Computed values

Within r2SCAN-D4//ωB97X-D3(BJ), gaseous GaMe2(CH2tBu) (name: dimethyl(neopentyl)gallium) (remark: not checked against measurements; the ion is at best metastable) is found to have an adiabatic EA of 0.08 eV and an anion vertical detachment energy of 0.88 eV.
perovskite BaTiO₃ with 1 Ba replaced by Ca in a supercell of 8 formula units (SG R3m, σ_ij = 0) was studied in DD-PBE0 on r2SCAN+rVV10 geometries (remark: not checked against measurements; functionals give different space groups), where its calculated band gap equals 3.83 eV.
Within HSE06 hybrid DFT, the Asᵢ defect in ordered Hf₀.₅Zr₀.₅O₂ (space group No. 4) (atomically ordered alloy, each species in equilibrium with its pure elemental phase) (remark: a lower state may be missing; the guest may have taken a host atom's site; not checked against measurements) is found to have a formation energy at the VBM for charge state -3 of 18.69 eV.
Within rev-vdW-DF2//r2SCAN+rVV10, the removal of one surface atom as H2O(g) on rearranged form of bare monoclinic HfO2(001), after adsorbing 17.1 HF per nm² (1.05 nm² cell) (remark: not checked against measurements; a rebuilt layer, which a real surface needn't reach; an upper bound) is found to have a lowest-energy removal cost among the sites examined, any ligands taken off the surface of 0.77 eV.